Sn3S2Se4 in R3
functional: r²SCAN
remark: doubtful: it includes the strain energy of another functional's geometry
E_f: -0.44 eV per atom

InAlPAs in #25
functional: GW (G0W0@PBEsol)
theoretical band gap: 1.54 eV

NiSi2P3, (010) film, about 11 Å thick (on the ordered crystal's own axes)
functional: LDA
near-Fermi-level density of states (DOS, window half-width ≈ 0.2 eV): 0.433 states/eV per atom

ZrNb2CN2 (010) in #71, 9.0 Å thick film
functional: GGA-PBEsol
remark: doubtful: the k-mesh, or the interpolation on it, may be too coarse
near-Fermi-level density of states (DOS, window half-width ≈ 0.2 eV): 0.426 states/eV per atom

TiMoNH in #160
functional: PET-OMat-S (machine-learned potential)
incompressibility: 247 GPa

NbWGeSi3 in #6, Ge_Si⁰ (next to 4 Ge, 3 Nb, 1 Si and 2 W), 24-atom supercell
functional: r2SCAN+SOC
near-Fermi-level density of states (DOS, window half-width ≈ 0.4 eV): 0.247 states/eV per atom

BaNiS2 in P4/nmm
functional: GGA-PBE
remark: doubtful: it includes the strain energy of another functional's geometry
E_f: -1.19 eV per atom

ZrWS4 in #7, Sb_S (next to 5 S, 2 W and 2 Zr), dopant: Sb, 12.5%
functional: r²SCAN
near-Fermi-level density of states (DOS, window half-width ≈ 0.4 eV): 0.460 states/eV per atom